Within HSE06, an indium atom occupying an aluminum site (In_Al) in a-Al₄₀O₆₀ (mean over sites) (remark: this method failed its lab check; a learned potential made the glass) is found to have a defect U_eff, charge state -1 of -1.16 eV.